First-principles data

rev-vdW-DF2 gives the reaction Ti(cyclo[CCHCHCHCH])(N(CH3)2)3* → Ti(N(CH3)2)3* + cyclo[CCHCHCHCH]* on Si/Ti-terminated C54-TiSi2(131) (axes a < b < c) (remark: the barrier may be too low, as DFT didn't follow the whole path) a breaking Ti-C bond distance at the TS of 2.85 angstrom, a magnitude of the TS imaginary frequency with the slab atoms held fixed of 32 1/cm, a net atomic Bader charges summed over the adsorbate in the transition state of -1.04 e and a ZPE correction to the forward barrier of -0.08 eV.